First-principles data

compound	space group	system	functional	result
CdP2	Pna21	(100) surface	r2SCAN+rVV10	semilocal electron affinity 3.24 eV; semilocal ionisation energy 4.83 eV
Ca2Zn15Ga2(11-20) slab	#166	-	r²SCAN	surface energy 0.9 J/m2